DFT results

Compound  Space group  Method  Remark  P type limit above valence band [eV]  N type limit below conduction band [eV]
silver copper aluminum sulfide AgCuAl$_{2}$S$_{4}$  I$\bar{4}$2m  r2SCAN with HSE06 band edges  only lower bounds  -0.23  1.28